gaseous [(GaH3)2]⁻, doublet, rearranged, anion of: gallium trihydride dimer by ωB97X-D3(BJ) -> R_Ga–Ga 2.725 Å, Ga-H distance (min.) 1.597 Å